Computed values

Q: What does RPBE//rev-vdW-DF2 give for CH3OH adsorbed on Mo(321) precovered with 1.8 acac per nm² (1.67 nm² cell, acac: acetylacetonate) (remark: the same calculation in rev-vdW-DF2 missed its lab check on clean surfaces; the layer has a lower arrangement that the search missed)?
A: The E_ads (negative if bound) is -0.42 eV.

Task: estimate the r²SCAN+rVV10 result for EtOH on the clean GaP(110) surface (undissociated, 0.80 molecules/nm²) (remark: this method missed its lab check).
Answer: adsorption energy E_ads (negative = exothermic) -1.21 eV

Task: estimate the optB88-vdW//rev-vdW-DF2 result for HCOOH on acac-precovered Rh(111) (1.9 acac/nm²) (1.57 nm² cell, acac: acetylacetonate) (remark: the same calculation in rev-vdW-DF2 missed its lab check on clean surfaces).
Answer: E_ads (negative if bound) -0.88 eV

Q: What does rev-vdW-DF2 give for cyclo[CH2CH2CH2CH2CH2] adsorbed on Mo/Si-terminated tetragonal MoSi2(110) (remark: this method missed its lab check)?
A: The E_ads (negative if bound) is -0.63 eV and the formation energy referenced to gas-phase CH4 and H2 is 2.83 eV.